Simulation summary

LaPd₆Al₄ (P6̄m2, no. 187); r2SCAN; electric field gradient Vzz at La: -5.42 ×10²¹ V/m²; La-site field-gradient asymmetry parameter: 0.00; unsigned quadrupole coupling constant (QCC) of La: 27.0 MHz; highest-frequency La NQR line: 5.78 MHz
Cs2RbMgCl5 (Immm); r2SCAN+rVV10; electric field gradient Vzz at Cs: -8.26 ×10²¹ V/m²; Cs-site field-gradient asymmetry parameter: 0.12; unsigned quadrupole coupling constant (QCC) of Cs: 0.685 MHz; highest-frequency Cs NQR line: 0.147 MHz; electric field gradient Vzz at Rb: 3.06 ×10²¹ V/m²; Rb-site field-gradient asymmetry parameter: 0.48